Computed values

Within r2SCAN meta-GGA, CsFe₂Sb₂ (cesium iron antimonide) (Cmcm) is found to have a ΔEf of -0.17 eV/atom.
MnS₃ (manganese sulfide) (Pnma) was studied in DFT (PBE), where its ΔEf equals -0.21 eV/atom.
ScNbO₄ (scandium niobium oxide) (I4̄m2) was studied in r2SCAN meta-GGA, where its ΔEf equals -3.32 eV/atom.
Within r2SCAN meta-GGA, Y₂MnH₆ (yttrium manganese hydride) (Fm3̄m) is found to have a ΔEf of -0.56 eV/atom.
Within DFT (PBE), LaAuTe (lanthanum gold telluride) (P6₃/mmc) is found to have a ΔEf of -1.02 eV/atom.
F₄Fe₂O₂Zn (C2/m) was studied in r2SCAN+rVV10, where its ΔEf equals -2.24 eV/atom.
the Zr-Ir-In compound Zr₂Ir₂In (P4/mbm) was studied in r2SCAN meta-GGA, where its ΔEf equals -0.81 eV/atom.
Within r2SCAN meta-GGA, AlSbOF6 (C2/m) is found to have a ΔEf of -2.87 eV/atom.
LaO₆SrTaV (Pc) was studied in r2SCAN meta-GGA, where its ΔEf equals -3.27 eV/atom.
rhombohedral double perovskite O₆Pb₂ScTa was studied in r2SCAN meta-GGA, where its ΔEf equals -2.60 eV/atom.
NaTl₂LuF₆ (sodium thallium lutetium fluoride) (I4/m) was studied in HSE06 hybrid DFT, where its ΔEf equals -2.98 eV/atom.
Within r2SCAN meta-GGA, AcOPZn (P4/nmm) is found to have a ΔEf of -2.07 eV/atom.
Within r2SCAN meta-GGA, Cs₂TlLuF₆ (cesium thallium lutetium fluoride) (P2₁/c) is found to have a ΔEf of -3.34 eV/atom.
TlBiF6 (Fm-3m) was studied in r2SCAN meta-GGA, where its ΔEf equals -2.06 eV/atom.
NiMnTiO₄ (nickel manganese titanium oxide) (Imma) was studied in DFT (PBEsol), where its ΔEf equals -1.92 eV/atom.
SSeSr₂ (I4₁/amd) was studied in r2SCAN+rVV10, where its ΔEf equals -2.43 eV/atom.
Within r2SCAN+rVV10, PbEuSe₂ (lead europium selenide) (R3̄m) is found to have a ΔEf of -1.49 eV/atom.
SrHgTe₂ (strontium mercury telluride) (R3m) was studied in r2SCAN+rVV10, where its ΔEf equals -0.94 eV/atom.
Cr₃MnB₂ (chromium manganese boride) (F222) was studied in r2SCAN meta-GGA, where its ΔEf equals -0.23 eV/atom.
Within r2SCAN meta-GGA, Mn₂NiSb₂ (manganese nickel antimonide) (P6̄m2) is found to have a ΔEf of -0.18 eV/atom.
AuC₂N₂Na (R3̄m) was studied in r2SCANh, where its ΔEf equals -0.11 eV/atom.
Within r2SCAN meta-GGA, CsIrO₄ (cesium iridium oxide) (Pnma) is found to have a ΔEf of -1.00 eV/atom.
the Sc-Be-Zn compound Sc₂Be₁₅Zn₂ (R3̄m) was studied in DFT (PBE), where its ΔEf equals -0.14 eV/atom.
Within r2SCAN+rVV10, TaBr4 (C2/m) is found to have a ΔEf of -1.04 eV/atom. Measurements on TaBr4 (phase not stated) find a formation enthalpy of -520 kJ/mol.
Mn₁₆O₃₁ (manganese oxide) (Fmm2) was studied in r2SCAN+U, where its ΔEf equals -1.82 eV/atom.
AgCoF₃ (silver cobalt fluoride) (P2₁/m) was studied in r2SCAN+U, where its ΔEf equals -1.88 eV/atom.
Within r2SCAN+U, La₂FeGaO₆ (lanthanum iron gallium oxide) (P2₁/c) is found to have a ΔEf of -2.94 eV/atom.
Within r2SCAN meta-GGA, the Y-Pd-In compound Y₂Pd₂In (P4/mbm) is found to have a ΔEf of -0.92 eV/atom.
Within DFT (PBE), ZrTiGe (zirconium titanium germanide) (I4/mmm) is found to have a ΔEf of -0.74 eV/atom.
the W-Pt compound WPt₃ (I4/mmm) was studied in r2SCAN meta-GGA, where its ΔEf equals -0.25 eV/atom.
ScPd6Bi (Fm-3m) was studied in r2SCAN meta-GGA, where its ΔEf equals -0.53 eV/atom.
B2 BrCs was studied in rev-vdW-DF2, where its ΔEf equals -1.86 eV/atom. As measured, it has a formation enthalpy of -395 kJ/mol (298 K).